Compound  Functional  Shear modulus [GPa]  Young's modulus [GPa]
triclinic copper metavanadate  r2SCAN+rVV10  52  131